{"formula": "HNMe2 adsorbed on bare Ge(100), with buckled dimers (p(2×2))", "case": "molecular adsorption, coverage 0.78 nm⁻²", "xc": "HSE06-D3//r2SCAN+rVV10", "remark": "the same calculation in r2SCAN+rVV10 missed its lab check", "electronic adsorption energy ΔE_ads, exothermic negative [eV]": -1.62}
{"formula": "SiH4 on hydroxylated anatase TiO2(001) with 4.7 terminal OH per nm²", "case": "molecular adsorption, coverage 0.78 nm⁻²", "xc": "r2SCAN+rVV10", "remark": "not checked against measurements; the real surface's reconstruction is left out", "electronic adsorption energy ΔE_ads, exothermic negative [eV]": -0.26}
{"formula": "aniline adsorbed on Si(100)-(2×1), with one Cl on each dimer atom", "case": "molecular adsorption, coverage 0.85 nm⁻²", "xc": "CCSD(T)-corrected RPA+rSE//r2SCAN+rVV10", "remark": "not checked against measurements", "electronic adsorption energy ΔE_ads, exothermic negative [eV]": -0.38}
{"formula": "RuO4 on O-precovered Ru(10-15) (8.9 O/nm²)", "case": "periodic surface cell of 1.35 square nanometres", "xc": "r2SCAN+rVV10//rev-vdW-DF2", "remark": "the same calculation in rev-vdW-DF2 missed its lab check on clean surfaces; the layer rearranges into a higher form than its reference, and a lower one may exist; the search may have missed a lower arrangement of the layer", "adsorbate binding energy (negative = attractive) [eV]": -4.45}
{"formula": "NF3 adsorbate on a hydroxylated Y2O3(111) surface (bixbyite structure) with a bridging OH coverage of 3.1 per nm²", "case": "molecular adsorption, coverage 0.52 nm⁻²", "xc": "HSE06-D3//r2SCAN+rVV10", "remark": "not checked against measurements; at best metastable, as a reacted form is lower in r2SCAN+rVV10", "electronic adsorption energy ΔE_ads, exothermic negative [eV]": -0.30}
{"formula": "SOCl2 bound to hydroxylated monoclinic ZrO2(-111), areal density of bridging OH 4.5/nm²", "case": "molecular adsorption, coverage 0.75 nm⁻²", "xc": "ωB97M-V//r2SCAN+rVV10", "remark": "not checked against measurements; at best metastable, as a reacted form is lower in r2SCAN+rVV10", "electronic adsorption energy ΔE_ads, exothermic negative [eV]": -0.98}
{"formula": "H2S(ads) on a-SiO2, OH site density 4.1 /nm²", "case": "molecular adsorption, coverage 0.69 nm⁻²", "xc": "CCSD(T)-corrected RPA+rSE//r2SCAN+rVV10", "remark": "this method missed its lab check; one small patch, and a learned potential made the glass; the surface is metastable, as it has a lower form", "electronic adsorption energy ΔE_ads, exothermic negative [eV]": -0.45}
{"formula": "Si0.5Ge0.5(100) with OH on each dimer's Si and H on its Ge, on alternate sides of the row, with adsorbed O2", "case": "molecular adsorption, coverage 0.82 nm⁻²", "xc": "r2SCAN+rVV10", "remark": "not checked against measurements; the gap nearly closes, so it's sensitive to the cell and method; one random arrangement of the alloy; at best metastable, as a reacted form is lower in r2SCAN+rVV10; a bond of the surface opens", "electronic adsorption energy ΔE_ads, exothermic negative [eV]": -0.54}
{"formula": "MeOH adsorbed on bare cubic TaN(100), distorted", "case": "molecular adsorption, coverage 0.65 nm⁻²", "xc": "RPBE", "remark": "the same calculation in r2SCAN+rVV10 missed its lab check; the thin slab distorts; the surface is metastable, as it has a lower form", "electronic adsorption energy ΔE_ads, exothermic negative [eV]": -0.46}
{"formula": "hexafluorobutadiene adsorbed on bare NiAl(110)", "case": "molecular adsorption, coverage 1.08 nm⁻²", "xc": "rev-vdW-DF2", "remark": "the same calculation in r2SCAN+rVV10 missed its lab check; at best metastable, as a reacted form is lower in r2SCAN+rVV10", "electronic adsorption energy ΔE_ads, exothermic negative [eV]": -0.40}
{"formula": "SiMe3Cl adsorbed on bare β-Si3N4(0001)", "case": "molecular adsorption, coverage 0.67 nm⁻²", "xc": "rev-vdW-DF2//r2SCAN+rVV10", "remark": "not checked against measurements; the surface is metastable, as it has a lower form; at best metastable, as a reacted form is lower in r2SCAN+rVV10", "electronic adsorption energy ΔE_ads, exothermic negative [eV]": -1.11}
{"formula": "trimethyl(pyrrolidino)silane adsorbed on hydroxylated monoclinic HfO2(-111), with 2.3 terminal OH and 2.3 bridging OH per nm²", "case": "molecular adsorption, coverage 0.76 nm⁻²", "xc": "ωB97M-V//r2SCAN+rVV10", "remark": "not checked against measurements", "electronic adsorption energy ΔE_ads, exothermic negative [eV]": -1.49}
{"formula": "SiH4 adsorbate on a clean InAs(110) substrate", "case": "molecular adsorption, coverage 0.64 nm⁻²", "xc": "RPBE-D3//r2SCAN+rVV10", "remark": "the same calculation in r2SCAN+rVV10 missed its lab check", "electronic adsorption energy ΔE_ads, exothermic negative [eV]": -0.24}
{"formula": "HfCl4 adsorbate on a clean GaSb(110) substrate", "case": "molecular adsorption, coverage 0.63 nm⁻²", "xc": "RPBE-D3//r2SCAN+rVV10", "remark": "the same calculation in r2SCAN+rVV10 missed its lab check", "electronic adsorption energy ΔE_ads, exothermic negative [eV]": -0.84}
{"formula": "SiBr2 adsorbed on Mo(110)", "xc": "rev-vdW-DF2", "remark": "this method missed its lab check; some starts fell apart, so it may be short-lived", "adsorbate binding energy (negative = attractive) [eV]": -3.29, "formation energy referenced to gas-phase HBr, SiH4 and H2 [eV]": -3.51}
{"formula": "atomic S adsorbed on hydroxylated α-Al2O3(0001), with 15.3 bridging OH per nm²", "case": "adsorbate density 0.73 nm^-2", "xc": "RPBE-D3//r2SCAN+rVV10", "remark": "not checked against measurements", "electronic adsorption energy ΔE_ads, exothermic negative [eV]": -1.50}
{"formula": "SiCl3OCH(CH2N(CH3)2)(CH3) adsorbed at the δ-Ni2Si(100) facet terminated by nickel atoms (cell edges ordered b < a < c)", "xc": "optB88-vdW//rev-vdW-DF2", "remark": "the same calculation in rev-vdW-DF2 missed its lab check", "adsorbate binding energy (negative = attractive) [eV]": -1.89, "formation energy (against CH4(g), NH3(g), H2O(g), SiH4(g), HCl(g) and H2(g)) [eV]": -0.91}
{"formula": "Al2Cl6 on unpassivated, bare Cu(111)", "case": "molecular adsorption, coverage 1.14 nm⁻²", "xc": "r2SCAN+rVV10", "remark": "this method missed its lab check; partly dissociated, with a bond stretched by over 18%; at best metastable, as a reacted form is lower in r2SCAN+rVV10", "electronic adsorption energy ΔE_ads, exothermic negative [eV]": -1.77}
{"formula": "NH3 adsorbed on 4H-SiC(0001) with monolayer H termination of the top Si atoms", "case": "molecular adsorption, coverage 1.02 nm⁻²", "xc": "ωB97M-V//r2SCAN+rVV10", "remark": "not checked against measurements", "electronic adsorption energy ΔE_ads, exothermic negative [eV]": -0.11}
{"formula": "MeSO3H adsorbed on bare α-MoO3(010)", "case": "coverage 0.77 per nm², intact", "xc": "HSE06-D3//r2SCAN+rVV10", "remark": "not checked against measurements", "electronic adsorption energy ΔE_ads, exothermic negative [eV]": -0.56}
{"formula": "AlMe2Cl adsorbed on bare TiC(100)", "case": "coverage 0.82 per nm², intact", "xc": "rev-vdW-DF2", "remark": "the same calculation in r2SCAN+rVV10 missed its lab check; counts from the monomer, though the vapour can be largely dimers", "electronic adsorption energy ΔE_ads, exothermic negative [eV]": -1.85}
{"formula": "HfCl4 on the GaN(10-10) surface, terminated by F on the outermost Ga and H on the outermost N, one per atom", "case": "molecular adsorption, coverage 1.01 nm⁻²", "xc": "RPBE-D3//r2SCAN+rVV10", "remark": "not checked against measurements; at best metastable, as a reacted form is lower in r2SCAN+rVV10", "electronic adsorption energy ΔE_ads, exothermic negative [eV]": -1.20}
{"formula": "SiF2 on unpassivated, bare Co(0001)", "case": "molecular adsorption, coverage 1.19 nm⁻²", "xc": "vdW-DF2", "remark": "the same calculation in r2SCAN+rVV10 missed its lab check", "electronic adsorption energy ΔE_ads, exothermic negative [eV]": -1.54}
{"formula": "SiHF3 on Si-terminated C54-TiSi2(111)", "xc": "r2SCAN+rVV10//rev-vdW-DF2", "remark": "the same calculation in rev-vdW-DF2 missed its lab check; a pose with a barely broken bond is lower; some starts fell apart, so it may be short-lived", "adsorbate binding energy (negative = attractive) [eV]": -0.21, "formation energy referenced to gas-phase HF, SiH4 and H2 [eV]": -4.36}
{"formula": "HF adsorbed on Al-terminated γ-TiAl(110)", "xc": "RPBE//rev-vdW-DF2", "remark": "the same calculation in rev-vdW-DF2 missed its lab check; some starts fell apart, so it may be short-lived", "adsorbate binding energy (negative = attractive) [eV]": -0.14}
{"formula": "atomic Cl adsorbed on Si-terminated MnP-type RhSi(011) (axes b < a < c) precovered with 3.8 (Cp) per nm²", "case": "periodic surface cell of 1.58 square nanometres", "xc": "r2SCAN+rVV10//rev-vdW-DF2", "remark": "the same calculation in rev-vdW-DF2 missed its lab check on clean surfaces; the layer rearranges into a higher form than its reference, and a lower one may exist; the search may have missed a lower arrangement of the layer", "adsorbate binding energy (negative = attractive) [eV]": -3.33}
{"formula": "BH3 on unpassivated, bare W(110)", "case": "molecular adsorption, coverage 0.88 nm⁻²", "xc": "RPBE", "remark": "the same calculation in r2SCAN+rVV10 missed its lab check; counts from the monomer, though the vapour can be largely dimers", "electronic adsorption energy ΔE_ads, exothermic negative [eV]": -2.70}
{"formula": "Co(iPr-dad)2 adsorbed on Co/Si-terminated CoSi(100) precovered with 20.5 Co per nm²", "case": "1.56 nm² cell, iPr-dad: 1,4-diisopropyl-1,4-diazabutadiene", "xc": "RPBE//rev-vdW-DF2", "remark": "the same calculation in rev-vdW-DF2 missed its lab check on clean surfaces; may include the slab's own magnetism", "adsorbate binding energy (negative = attractive) [eV]": -0.29}
{"formula": "GaMe3 adsorbed on fluorinated rutile SnO2(110), with 4.7 terminal F and 4.7 bridging F per nm²", "case": "molecular adsorption, coverage 0.78 nm⁻²", "xc": "r2SCAN+rVV10", "remark": "not checked against measurements; partly dissociated, with a bond stretched by over 18%; the gap nearly closes, so it's sensitive to the cell and method; depends on the slab's thickness; at best metastable, as a reacted form is lower in r2SCAN+rVV10", "electronic adsorption energy ΔE_ads, exothermic negative [eV]": -1.03}
{"formula": "HfCl4/NiSi(010), clean surface, Pnma setting (b shortest)", "case": "molecular adsorption, coverage 0.89 nm⁻²", "xc": "RPA@PBEsol//r2SCAN+rVV10", "remark": "not checked against measurements; the thin slab distorts; the surface is metastable, as it has a lower form", "electronic adsorption energy ΔE_ads, exothermic negative [eV]": -1.69}
{"formula": "MeOH adsorbed on TiN(111), with a full layer of O in the places of the next N", "case": "molecular adsorption, coverage 1.08 nm⁻²", "xc": "RPBE", "remark": "not checked against measurements; the slab relaxes otherwise than in r2SCAN+rVV10; an idealized termination", "electronic adsorption energy ΔE_ads, exothermic negative [eV]": -0.14}
{"formula": "SiF4 adsorbed on hydroxylated wurtzite ZnO(10-10), with 3.0 terminal OH, 3.0 bridging OH and 3.0 H2O per nm²", "case": "coverage 0.75 per nm², intact", "xc": "r2SCAN+rVV10", "remark": "not checked against measurements", "electronic adsorption energy ΔE_ads, exothermic negative [eV]": -0.97}